Simulation summary

Si at the Ir(111)/α-Al2O3(0001) coincidence interface with Al-terminated α-Al2O3, area per solute 0.77 nm², supercell with 3:1 surface cells, rotation angle 30°, in-plane strains in Al2O3 of -1.1% and -1.1% / r²SCAN (remark: not checked against measurements; an idealized interface, with no sites tried inside the Al2O3; the cell's two interfaces act on each other across the thin layer) / free-surface segregation energy from a substitutional site in bulk Ir (negative if bound) (solute on the Ir fracture surface) -0.98 eV
Ti at the Ir(111)/TaN(0001) coincidence interface with Ta-terminated WC-type TaN, area per solute 1.02 nm², supercell with 16:13 surface cells, rotation angle 13.9°, in-plane strains in TaN of 2.7% and 2.7% / r²SCAN (remark: not checked against measurements; an idealized interface, with no sites tried inside the TaN; the host has moments that may be an artifact; the conductor would break within itself first) / free-surface segregation energy from a substitutional site in bulk Ir (negative if bound) (solute on the TaN fracture surface) 2.43 eV